Simulation summary

Hf6CrIn2 (space group P-62m) by r²SCAN => enthalpy of formation -0.12 eV/atom
TiP2O7 (space group P2_1/c) by r²SCAN => enthalpy of formation -2.69 eV/atom
Sc4Pd3Zn2 (space group C2/m) by r²SCAN => enthalpy of formation -0.65 eV/atom
Chevrel-phase CeMo6Se8 (space group R-3) by r²SCAN => enthalpy of formation -0.87 eV/atom
CsHgBr2 (space group I-42m) by r2SCAN+rVV10 => enthalpy of formation -1.24 eV/atom
Mg3(PO4)2·8H2O (space group C2/c) by r2SCAN+rVV10 => enthalpy of formation -1.73 eV/atom
Ba4Pt (space group Cmce) by r2SCAN+rVV10 => enthalpy of formation -0.43 eV/atom
Y2Ni12As7 (space group P-6) by r²SCAN => enthalpy of formation -0.55 eV/atom
Ca3Mg2In2 (space group Immm) by r²SCAN => enthalpy of formation -0.35 eV/atom
VRh4Pt2 (space group C2/m) by r²SCAN => enthalpy of formation -0.28 eV/atom
C30H24MnN4O8 (space group P-1) by r2SCAN+rVV10 => enthalpy of formation -0.31 eV/atom
Pd4Pt (space group R-3m) by r²SCAN => enthalpy of formation -0.01 eV/atom